Simulation summary

Sn6SiO8 in F-43m, cubic, neutral V_{O} defect, Wyckoff 16e, x = 0.9, y = 0.9, z = 0.9, oxygen-rich growth conditions / DFT (r2SCAN) (remark: Another defect let the crystal relax to a form that is 7 meV per atom lower, so the crystal is unstable at 0 K) / defect formation energy: 3.8 eV
β-LaSc3(BO3)4 in R32, rhombohedral, (10-11) slab, O termination above O and Sc, from the bulk band edges / hybrid DFT (HSE06) / ionization energy: 7.8 eV